Ta2C [P-3m1], point defect Mg_Ta, element-rich limits at μ_i = μ_i(pure element) or where a vacancy formation energy reaches zero, other compounds neglected | RPBE on r²SCAN geometries (remark: not checked against measurements) | solution energy (Ta-rich, Mg from bulk Mg) 2.33 eV | solution energy (C-rich, Mg from bulk Mg) 1.34 eV
polar orthorhombic (Pca21) HfO2 with Sn on 6.25% of the cation sites, epitaxial constraint: polar phase (001), biaxial strain 0%, orientation of lowest energy for this phase, 1 SQS, Hf30Sn2O64 | HSE06 on r²SCAN+rVV10 geometries (remark: not checked against measurements) | energy relative to the polar Pca21 film 0.0 meV per formula unit
β-Si3N4, point defect Bi_Si, charge state -1, off-site Bi (interstitial–vacancy-like), free-carrier scattering neglected, defect concentration 1×10²⁰ cm⁻³, directionally averaged | PBEsol (partly with r²SCAN force constants) + T-matrix and Boltzmann transport (remark: the same calculation in r2SCAN missed its lab check on dopants that give free carriers; the defect's scattering is probably a little low; this method makes the pure crystal's conductivity far too high; a defect's relative effect may be much too large) | reduction of the lattice thermal conductivity at 300 K 73 %
Al(CH3O)2F + CH3OH → Al(CH3O)3 + HF (gas-phase protonolysis) | ωB97M-V//ωB97X-D3(BJ) | reaction enthalpy at 298 K 47.2 kJ/mol | Gibbs energy of reaction at 100 °C and 1 bar 58.0 kJ/mol | Gibbs energy of reaction at 200 °C and 1 bar 61.5 kJ/mol | Gibbs energy of reaction at 300 °C and 1 bar 64.9 kJ/mol | Gibbs energy of reaction at 400 °C and 1 bar 68.3 kJ/mol
OsAl [Pm-3m], Ag migration by the vacancy mechanism, on Al's site, paired with a vacancy of Al | optB86b-vdW on r²SCAN geometries (remark: not checked against measurements; in the lowest pair an atom of Os has filled the Al vacancy and left its own site empty) | solute-vacancy binding energy (positive if they attract) 0.60 eV
NbSi2 [P6222], free-standing 1.1 nm thick (0001) film, 5 atomic layers, 300 K, current along [11-20] | r2SCAN meta-GGA (remark: not checked against measurements) | ballistic conductance per width (Fermi level shifted by -0.2 eV) 7.48 G₀/nm | ballistic conductance per width (Fermi level shifted by -0.1 eV) 7.81 G₀/nm | ballistic conductance per width (Fermi level shifted by +0.1 eV) 6.75 G₀/nm | ballistic conductance per width (Fermi level shifted by +0.2 eV) 6.59 G₀/nm
(-111)-oriented monoclinic HfO2 after surface hydroxylation (2.3 × 10¹⁴ terminal and 2.3 × 10¹⁴ bridging OH groups/cm²), Hf atom (bonded to 4 O, and to 2 O of the surface) of intact adsorbed Hf(OtBu)4, adsorbed at an areal density of 0.57/nm² | r²SCAN ΔSCF on r²SCAN+rVV10 geometries (remark: its lab check passed, but had no case like this; less sure for a transition metal in a compound) | core-level Hf 4f7/2 binding-energy shift (relative to the substrate's own line) 0.04 eV | initial-state part of the Hf 4f7/2 shift (relative to the substrate's own line) -0.19 eV | final-state (screening) part of the Hf 4f7/2 shift (relative to the substrate's own line) 0.23 eV
GaSb (F-43m) at a substitutional Se doping level of 2.7×10²⁰ cm⁻³ (Sb-site dopant fraction x = 1.56%), ordered neutral dopants, r2SCAN+rVV10 lattice parameters of the pristine host, spin-orbit coupling neglected | r2SCAN meta-GGA (remark: not checked against measurements; the sampled k-points may miss some valleys) | Fermi level above the conduction band edge (undoped host with as many electrons in jellium) 0.422 eV
HCHO* → CH2* + O* on Ir(111) at a MeCp precoverage of 1.9 nm⁻², simulation cell of 1.61 nm² in the surface plane | rev-vdW-DF2 (remark: not checked against measurements; an adsorbed state may be short-lived) | reaction energy (each species adsorbed separately) -0.18 eV
bare (100) face of W, one impact of a neutral 25 eV He atom, normal incidence, impact parameters 1.21 Å and 1.58 Å to two topmost W atoms, T = 0 K, at maximum force on the projectile | RPBE on r²SCAN geometries (remark: not checked against measurements; one trajectory, not a mean) | potential energy (relative to the slab at rest and the projectile far away) 21.59 eV
bare β-Ga2O3(010), ordered monolayer of the thiol C6H6S (R-SH → RS* + H*, R = phenyl, H* on a surface anion), 4.37 × 10¹⁴ molecules/cm², 3 per cell | rev-vdW-DF2 (remark: this kind of calculation missed its lab check; such changes were mostly too negative) | change in work function on coating (the step in the vacuum level, with no band bending) -1.26 eV
corundum (Al2O3), Cl_O-F_O pair, defect charge +1, electron spin 1/2, point symmetry ~C1 | HSE06 hybrid DFT (remark: this charge is never the stable one) | net spin on all the Al atoms 0.53 electrons | net spin on all the Cl atoms 0.02 electrons | net spin on all the F atoms 0.15 electrons | net spin on all the O atoms 0.30 electrons
near-interface oxygen vacancy in a-Al2O3/a-SiO2, 0.9 Å into the amorphous SiO2 from interface 1, total charge +1, reaction: Si-H-Si → Si-Si + H on a nearby anion | HISS + transition-state theory with a kT/h prefactor (remark: one path at one site in one model; not checked against measurements) | log10 of the zero-point-corrected forward rate per second (at 125 °C) -3.7 | log10 of the zero-point-corrected forward rate per second (at 400 °C) 3.3 | log10 of the zero-point-corrected reverse rate per second (at 125 °C) -2.2 | log10 of the zero-point-corrected reverse rate per second (at 400 °C) 4.2
SiHI2 adsorbed on Si-terminated C54-TiSi2(111) precovered with 3.9 (Cp) per nm², simulation cell of 1.82 nm² in the surface plane | rev-vdW-DF2 (remark: this method missed its lab check on clean surfaces; the layer rearranges into a higher form than its reference, and a lower one may exist; an adsorbed state may be short-lived; the layer has a lower arrangement that the search missed) | formation energy (against HI(g), SiH4(g) and H2(g)) -1.16 eV
reaction ZrBr4(g) + 4 SiH2I2(g) → ZrSi2(s) + 2 SiBr2(g) + 4 H2(g) + 8 I(g) | RPBE//rev-vdW-DF2 (remark: this method missed its lab check, putting depositions too far uphill) | electronic reaction energy 16.55 eV | reaction free energy with each gas at 1 bar (200 °C) 11.90 eV | reaction free energy with each gas at 1 bar (300 °C) 10.96 eV | reaction free energy with each gas at 1 bar (400 °C) 10.02 eV
amorphous oxide with a metal composition of In:Ga:Zn = 2:3:1, O atom (bonded to 1 In and 2 Ga; 3.21 Å from the defect) at interstitial H (charge -1; as a hydroxyl; nearest metals Ga at 2.5 Å, In at 2.7 Å, Ga at 2.9 Å, In at 2.9 Å and Ga at 3.1 Å) | LAK on r²SCAN geometries (remark: such values missed their lab check; a learned potential made the glass; metals trap two of the electrons, and in HSE06 such forms are almost never as stable as charge +1) | quadrupole coupling C_Q of ¹⁷O 4.36 MHz
clean InP (110) facet, neutral B atom on In's site, 1.47 nm² slab cell | RPBE//r²SCAN+rVV10 (remark: r2SCAN+rVV10 missed its lab check) | segregation energy from the sixth atomic layer to the top atomic layer (negative if favourable) -0.45 eV | segregation energy from the sixth atomic layer to the second atomic layer (negative if favourable) -0.30 eV | segregation energy from the sixth atomic layer to the third atomic layer (negative if favourable) -0.13 eV | segregation energy from the sixth atomic layer to the fourth atomic layer (negative if favourable) -0.05 eV
gas-phase dissociative ionization e⁻ + TiCl3(SMe) → TiCl3 + SMe⁺ (rearranged) + 2 e⁻ | CCSD(T)//ωB97X-D3(BJ) (remark: not checked against measurements; some of this molecule's thresholds have a large triples correction) | thermochemical threshold energy at 0 K 10.75 eV
unmodified rhodium (111), ordered monolayer of the thiol C11H25NS (R-SH → RS* + ½ H2, R = 11-aminoundecyl), 5.36 × 10¹⁴ molecules/cm², 1 per cell | BEEF-vdW on rev-vdW-DF2 geometries (remark: not checked against measurements) | reaction energy per molecule (from the uncoated surface and the gas, negative if favourable) -2.31 eV | work function of the uncoated surface 5.36 eV
cyclo[C(CH3)CH2CH2CH2CH2]/ScSi(010), Sc/Si termination, axes c < a < b | rev-vdW-DF2 | net Bader charge on the adsorbate -0.71 e | work function change on adsorption (one adsorbate per 1.16 nm²) -0.19 eV | highest harmonic wavenumber of the adsorbate 2994 cm-1
N on O's site near the interface of amorphous HfO2 on amorphous In3GaZn2O8, 2.6 Å into the amorphous In3GaZn2O8 from interface 1, at a site bonded to 3 In + 1 Zn, Fermi level at the VBM of amorphous In3GaZn2O8, against N2 molecules and O2 molecules | HISS (remark: one site in one model; includes a wider rearrangement of the stack; not checked against measurements) | formation energy (charge +2) 0.88 eV | formation energy (charge +1) 2.86 eV
amorphous oxide with a metal composition of In:Ga:Zn = 2:1:1, O atom (neighbours Ga at 1.89 Å (which has 4 O), In at 2.14 Å (5 O), In at 2.15 Å (5 O); 2.33 Å from the defect) at an O vacancy with one H 3.7 Å away (charge -1; as H on metal; the missing O was bonded to 1 In, 1 Ga and 1 Zn; the metals nearest to the vacant site are In at 2.2 Å, In at 2.6 Å, Ga at 3.3 Å, Zn at 3.6 Å and Ga at 3.8 Å) | r2SCAN meta-GGA (remark: not checked against measurements; a learned potential made the glass; it may ionize in a larger cell; metals trap two of the electrons, and in HSE06 such forms are almost never as stable as charge +1; includes a lasting rearrangement of the glass; without the cell's charged background, about 0.2 eV higher per unit of positive charge; with the core hole its sign may differ) | initial-state O 1s binding-energy shift (relative to its element's mean in the defect-free film) 0.33 eV | initial-state O 1s binding-energy shift (relative to the same atom without the defect) 0.87 eV
a shorted capacitor of polar (Pca21) Hf0.5Zr0.5O2 (001) between Ti-ended TiN(111) electrodes, 8 cation planes thick, ordered alloy, rock-salt TiN strained to fit the film, single domain, polarization counted from cubic fluorite, with Ge in place of all the outermost cations at its top interface, polarized toward the top interface | PBEsol with a finer k-mesh on r²SCAN+rVV10 geometries (remark: the same calculation in HSE06 missed its lab check; an interface reacted) | electron barrier (interface that the polarization points away from) 0.84 eV | electron barrier (interface that the polarization points toward) 1.53 eV | hole barrier (interface that the polarization points away from) 3.24 eV | hole barrier (interface that the polarization points toward) 2.55 eV
the gas-phase dissociative electron attachment e⁻ + WCl5(NHtBu) → WCl5⁻ + NHtBu | ωB97M-V//ωB97X-D3(BJ) (remark: not checked against measurements; far from the other functionals) | thermochemical threshold energy at 0 K -1.58 eV